First-principles data

Within DFT (r2SCAN), zirconium at the scandium position next to nitrogen at the oxygen position in cubic scandium sesquioxide (charge -2, C1 symmetry) is found to have an average distance between the defect N atom and 3 neighboring Sc atoms of 2.091 angstrom and a net μ_spin of 0 Bohr magnetons.